Simulation summary

## SiO2/4H-SiC(1-100), Si atom (bonded to 1 H at 1.74 Å and 3 C at 1.81 to 1.86 Å; bonded to the added H; 1.4 Å into the 4H-SiC from the interface) at interstitial H (charge +1; 2.9 Å into the 4H-SiC from the interface) in a stack
DFT-HSE06 results
remark: one small model of the interface
silicon partial atomic charge (IAO scheme, ground state): 1.16 e

## amorphous silicon oxycarbide with 9% C and no H (modelled as Si42C10O64), reaction Si-C + H2S → Si-SH + H-C of one molecule with one Si-C bond, at one 1.89 Å bond picked as typical, with the attacked Si bonded to 2 O and 2 C, and the leaving C to 4 Si at angles of 82°, 112° and 120° to the bond
r²SCAN+rVV10 results
remark: this method missed its lab check on reaction energies; the glass is a bond-switching model
Gibbs free energy of reaction at 25 °C with each gas at 1 bar: 2.16 eV
Gibbs free energy of reaction at 400 °C with each gas at 1 bar: 2.82 eV
Gibbs free energy of reaction at 900 °C with each gas at 1 bar: 3.66 eV

## an O vacancy with added 2 H near the interface of SiO2 on the polar faces of GaN, 2.5 Å into the amorphous SiO2 from interface 1, the Ga face, (0001), of GaN against SiO2
DFT-HSE06 results
remark: one site in one model
net spin polarization N↑ − N↓ in charge state 0: 0.00 μB

## ZnMgSe2 (P-4m2), potassium interstitial, alloy with an ordered atomic arrangement
r²SCAN+rVV10 results
potassium Bader net charge at a total defect charge of +1: 0.66 e
potassium Bader net charge at a total defect charge of 0: 0.77 e

## pristine molybdenum (110) substrate, O atom (bonded to C and Ru, and to Mo of the surface; one of 3 alike) of intact adsorbed Ru(acac)3, adsorption density 0.65 nm⁻²
PBEsol ΔSCF on r²SCAN+rVV10 geometries results
remark: not checked against measurements; partly dissociated, with a bond stretched by over 18%; at best metastable, as a reacted form is lower
E_B(O 1s) + Φ(adsorbate-free surface) − E_B(O 1s of O bonded to 2 H in gas-phase H2O): -3.38 eV

## (100) surface of Si0.5Ge0.5 in the 2×1 reconstruction with one Cl at each end of every dimer, etch step (*Ge)SiCl3 + *Ge-Cl → *Ge + *Ge + SiCl4(g) (SiCl4 leaving, with a neighbour's Cl; once the site has reacted with 2 Cl2), at the Si that starts bonded to Cl at 2.07, Cl at 2.07, Cl at 2.08, Cl at 2.68 and Ge at 2.55 Å, whose 2.55 Å bond breaks, 1.22 nm² cell
transition-state theory on r²SCAN+rVV10 results
remark: this method missed its lab check on barriers; includes the strain of a crowded layer; one random arrangement of the alloy
common logarithm of the barrier-crossing rate coefficient in s⁻¹ at 25 °C: 7.9
common logarithm of the barrier-crossing rate coefficient in s⁻¹ at 250 °C: 10.0
common logarithm of the barrier-crossing rate coefficient in s⁻¹ at 600 °C: 11.2

## (101)-oriented alpha-cristobalite SiO2 with a silanol number of 4.9 OH/nm2 (all single silanols), reaction O-InMe(dmp)* + NH3 → O-In(NH2)(dmp)* + CH4 (co-reactant's ligand exchange; following O-H* + InMe2(dmp) → O-InMe(dmp)* + CH4; the grafted In is bonded to one O of the surface; dmp = 3-dimethylaminopropyl), in-plane supercell area of 1.63 nm²
transition-state theory on RPBE//r²SCAN+rVV10 results
remark: r2SCAN+rVV10 missed its lab check on barriers; a higher saddle may lie on the way
log10 of the rate constant (s⁻¹) for reaction from the adsorbed state at 300 °C: 1.5
log10 of the rate constant (s⁻¹) for reaction from the adsorbed state at 400 °C: 3.0

## beta-Ga2O3 (C2/m), Ca on Ga's site next to a vacancy of O, on the O site with 3 Ga neighbours at a mean 1.91 Å and the Ga site with 6 O neighbours at a mean 2.00 Å, net spin 1 μB at charge 0 and 0 μB at charge -1, in a metastable form at charge -1
HISS results
remark: one charge is never the lowest (negative U); such values missed their lab check
reorganization energy in charge state 0, from the optimized geometry of charge state -1: 1.58 eV
S (q = 0, from the q = -1 geometry): 58
ħω_eff, charge state q = 0, along the 0/-1 configuration coordinate: 24 meV
reorganization energy in charge state -1, from the optimized geometry of charge state 0: 1.32 eV
S (q = -1, from the q = 0 geometry): 49
ħω_eff, charge state q = -1, along the 0/-1 configuration coordinate: 23 meV